Calculated properties

Calculations on a neutral Pb vacancy in PbSn2Te3 (space group Immm) (30-atom simulation cell, with respect to the elemental phases) with hybrid DFT (HSE06) (remark: doubtful: it includes the strain energy of another functional's geometry) yield an E_form of 1.4 eV. With DFT (r2SCAN), we obtain for a neutral Se vacancy (next to 6 Sn) in SrSn2Se3 (space group P-3m1) (24-atom simulation cell, with respect to the elemental phases) an E_form of 2.2 eV. Calculations on a neutral Ge-on-Ru antisite in Ru4Zn2GaGe (space group P4/mmm) (32-atom simulation cell, with respect to the elemental phases) with PET-OMat-S (machine-learned potential) yield an E_form of 0.7 eV. With r2SCAN+SOC, we obtain for a neutral S vacancy (site 3 of 5) in a sheet of Sn2PtS5Se (27-atom simulation cell, with respect to the elemental phases) (remark: doubtful: it includes the strain energy of another functional's geometry) an E_form of 2.1 eV. With PET-OMat-S (machine-learned potential), we obtain for a neutral Ge-on-S antisite (site 3 of 4) in KLaGeS4 (space group P21) (28-atom simulation cell, with respect to the elemental phases) an E_form of 3.5 eV. Calculations on a neutral Li interstitial defect in Hf3TiSSe7 (space group P3m1) (36-atom simulation cell, with respect to the elemental phases) with r2SCAN+D3(BJ)-ATM+SOC (remark: doubtful: it includes the strain energy of another functional's geometry) yield an E_form of -1.6 eV. Calculations on a neutral Cu vacancy (next to 2 Al, 4 Cu and 5 Pt) in Pt4Cu3Al3 (space group P1) (30-atom cell, from the pure elements) with DFT (LDA) (remark: doubtful: it includes the strain energy of another functional's geometry) yield an E_form of 1.5 eV. Calculations on a neutral Rb-on-Cs antisite in CsRbY2Se4 (space group P-6m2) (32-atom cell, from the pure elements) with DFT (r2SCAN) yield an E_form of 0.0 eV. With MACE-MPA-0 (machine-learned potential), we obtain for a neutral Ca vacancy in Ca2RhAl3 (space group P63/mmc) (36-atom cell, from the pure elements) an E_form of 1.9 eV. Calculations on a neutral As vacancy in Zr4AlAs (space group P4/mcc) (24-atom simulation cell, with respect to the elemental phases) with PET-OMAD-S (machine-learned potential) yield an E_form of 2.9 eV. Calculations on a neutral Cd vacancy (site 5 of 7) in Cd7STe6 (space group R3m) (42-atom simulation cell, with respect to the elemental phases) with hybrid DFT (HSE06) (remark: doubtful: it includes the strain energy of another functional's geometry) yield an E_form of 3.8 eV. With DFT (PBEsol), we obtain for a neutral C vacancy (site 3 of 4) in Hf6NbC7 (space group R-3m) (42-atom cell, from the pure elements) an E_form of 1.1 eV. With PET-MAD-S 1.6+D3(BJ) (machine-learned potential), we obtain for a neutral As-on-Al antisite (site 4 of 7) in InAl7P6As2 (space group Cm) (32-atom cell, from the pure elements) an E_form of 2.6 eV. Calculations on a neutral Cu vacancy in Zr4PtCu (space group P4/mmm) (24-atom simulation cell, with respect to the elemental phases) with hybrid DFT (HSE06) (remark: doubtful: it includes the strain energy of another functional's geometry) yield an E_form of 1.3 eV. Calculations on a neutral La vacancy (9-fold site) in La8Ge5Sb (space group I-4) (28-atom simulation cell, with respect to the elemental phases) with vdW-DF2 (remark: doubtful: it includes the strain energy of another functional's geometry) yield an E_form of 1.6 eV. With DFT (PBEsol), we obtain for a neutral K interstitial in KCu3Se2 (space group C2/m) (36-atom cell, from the pure elements) an E_form of 1.7 eV. Calculations on a neutral B interstitial defect in Mg3RhAl3Si2 (space group P31m) (54-atom simulation cell, with respect to the elemental phases) with DFT (LDA) (remark: doubtful: it includes the strain energy of another functional's geometry) yield an E_form of 0.8 eV. Calculations on a neutral H interstitial defect in In5Al2As6Sb (space group Cm) (28-atom simulation cell, with respect to the elemental phases) with DFT (r2SCAN) (remark: doubtful) yield an E_form of 1.8 eV. With MACE-MPA-0 (machine-learned potential), we obtain for a neutral O self-interstitial in MgZn6O7 (space group Imm2) (28-atom simulation cell, with respect to the elemental phases) an E_form of 1.4 eV. Calculations on a neutral Mg vacancy in MgLa2Si2 (space group P4/mbm) (30-atom cell, from the pure elements) with AM05 (remark: doubtful: it includes the strain energy of another functional's geometry) yield an E_form of 2.0 eV. Calculations on a neutral Mg vacancy (next to 5 Al, 5 Mg and 2 Sr) in SrMg7Al5 (space group Cm) (26-atom cell, from the pure elements) with DFT (PBEsol) yield an E_form of 0.9 eV. Calculations on a neutral C vacancy in Ti3TaC (space group C2/m) (30-atom cell, from the pure elements) with DFT (PBEsol) yield an E_form of 2.2 eV. Calculations on a neutral Sb-on-In antisite (site 2 of 4) in In2PSb (space group P1) (32-atom cell, from the pure elements) with DFT (LDA) (remark: doubtful: it includes the strain energy of another functional's geometry) yield an E_form of 1.4 eV. Calculations on a neutral Zn-on-La antisite in La2PtZn3Ga4 (space group P-4m2) (30-atom simulation cell, with respect to the elemental phases) with DFT (PBEsol) yield an E_form of 3.6 eV.